DFT results

With optB88-vdW//rev-vdW-DF2, we obtain for the reaction Ni(dmap)2* → Ni(CH3N(CH3)CHCH(CH3)O)(dmap)* + H* on Ni/Si-terminated NiSi(111) precovered with 3.9 CH3 per nm² (1.54 nm² cell, dmap: 1-dimethylamino-2-propoxide) (remark: the same calculation in rev-vdW-DF2 missed its lab check on clean surfaces' barriers; the layer rearranges into a higher form than its reference, and a lower one may exist; the clean surface was searched harder than the layer) an energy of the transition state less that on the clean surface, both relative to the gas of 1.94 eV.

Calculations on an Al atom (bonded to 3 C, and to F of the surface) of intact adsorbed AlMe3 on F-terminated Si(100)-(2×1) (one F per dimer atom) (surface concentration Γ = 0.85 nm⁻²) with HSE06 ΔSCF on r2SCAN+rVV10 geometries (remark: not checked against measurements; at best metastable, as a reacted form is lower) yield a core-level Al 2p3/2 binding-energy shift (relative to Al bonded to 3 C in gaseous AlMe3) of -1.26 eV.

With DD-PBE0 on HSE06 geometries, we obtain for a complex of a substitutional Hf impurity at the Al site and a substitutional Be impurity at the Al site in wurtzite aluminum nitride (charge -1, spin 1/2, about C1 symmetry, nucleus: Al with 4 N at 1.88 to 1.92 Å, 3.0 Å from the atom with the most spin) (remark: the isotropic part lacks core polarization) an isotropic ²⁷Al hyperfine coupling a of 3.28 MHz and an axial ²⁷Al hyperfine coupling b (A∥ = a + 2b) of 6.33 MHz.

With r2SCAN+rVV10, we obtain for a C atom (in CH3S; bonded to 3 H and S) of reacted MeSH (split into CH3S (on Hf) and H (on O)) on bare, unpassivated (-111) surface of the monoclinic polymorph of HfO2 (surface concentration Γ = 0.76 nm⁻²) (remark: other products may be lower) a shortest bond length C-H of 1.09 Å, a longest bond length C-H of 1.10 Å, a bond length C-S of 1.82 Å and a height above the adsorbate-free surface's top heavy atom of 1.9 Å.